DFT results

* Hf2GaN(11-20) (space group R3m), 4.8 Å slab: PBEsol work function 3.55 eV
* V5Ru6Si (space group Cmmm), (010) surface, 12.7 Å film: r2SCAN work function 4.83 eV
* Nb3Au2, slab model of the (110) surface, thickness ≈ 10 Å, V substituted for the outermost Nb: PBEsol work function 4.67 eV
* SnPb5SeTe2S3 (space group Pm): AM05 (remark: doubtful: it includes the strain energy of another functional's geometry) energy of mixing from SnPb5SeTe5 and SnPb5SeS5 in the Pm structure 49.81 meV/atom
* Cs2CdGeS2O2 (space group C2): r2SCAN electron effective mass 0.38 m_e
* Mg2AgGaSe2S2 (space group Fmm2): r2SCAN onset of strong absorption (10 per μm) 3.279 eV, reflectance at 589 nm 18.56 %, refractive index at 589 nm 2.514, extinction coefficient at 589 nm 0.000, refractive index at 193 nm 2.564, extinction coefficient at 193 nm 1.472
* Ti4GeSi(1 0 1) (space group P4/mcc), 9.6 Å slab: HSE06 work function 3.59 eV
* Pd6SnSb2(10-10) (space group P-62m), 6.4 Å slab: r²SCAN+SOC work function 4.52 eV